Calculated properties

We ran r2SCAN on dysprosium gold germanide (DyAuGe) (space group P63mc) and found that its plasma frequency is 1.18 eV, its rms Fermi velocity is 2.99 ×10⁵ m/s, its resistivity times mean free path is 150 ×10⁻¹⁶ Ω m², its lowest plasma frequency is 0.80 eV, its highest plasma frequency is 1.34 eV and its resistivity times mean free path along best axis is 122 ×10⁻¹⁶ Ω m².
We ran r2SCAN on ordered Mg1.5Zn1.5In4 (space group Immm) and found that its plasma frequency is 7.06 eV, its rms Fermi velocity is 10.9 ×10⁵ m/s, its resistivity times mean free path is 11.3 ×10⁻¹⁶ Ω m², its lowest plasma frequency is 6.28 eV, its highest plasma frequency is 7.51 eV and its resistivity times mean free path along best axis is 10.2 ×10⁻¹⁶ Ω m².